DFT (r2SCAN) gives AgMnNpS4 (Imma) a 4d orbital population per Ag atom (occupied states) of 9.8, an occupied Ag 4d band centre relative to E_F of -3.77 eV, a 3d orbital population per Mn atom (occupied states) of 5.2, an occupied Mn 3d band centre relative to E_F of -3.55 eV, a 6d orbital population per Np atom (occupied states) of 2.3 and a 5f orbital population per Np atom (occupied states) of 4.0.
DFT (r2SCAN) predicts that ScNiB4 (I4/mmm) has a 3d orbital population per Sc atom (occupied states) of 1.7, an occupied Sc 3d band centre relative to E_F of -3.24 eV, a 3d orbital population per Ni atom (occupied states) of 8.7, an occupied Ni 3d band centre relative to E_F of -2.86 eV, a 2p orbital population per B atom (occupied states) of 2.6 and an occupied B 2p band centre relative to E_F of -5.15 eV.
r²SCAN+U predicts that LiCoGeO4 (Imma) has a 3d orbital population per Co atom (occupied states) of 7.2, a normalized first moment of the occupied Co 3d projected density of states about the VBM of -1.53 eV, a 4s orbital population per Ge atom (occupied states) of 0.6, a normalized first moment of the occupied Ge 4s projected density of states about the VBM of -7.33 eV, a 4p orbital population per Ge atom (occupied states) of 0.9 and a normalized first moment of the occupied Ge 4p projected density of states about the VBM of -4.70 eV.
DFT (r2SCAN) predicts that La6RuIr2Au (R3) has a 5d orbital population per La atom (occupied states) of 2.0, an occupied La 5d band centre relative to E_F of -2.13 eV, a 4f orbital population per La atom (occupied states) of 0.2, an occupied La 4f band centre relative to E_F of -2.05 eV, a 4d orbital population per Ru atom (occupied states) of 7.4 and an occupied Ru 4d band centre relative to E_F of -1.99 eV.